According to MS0, cubic RaSrMgMoO6 in F-43m, cubic has a calculated E_g (direct) of 2.496 eV.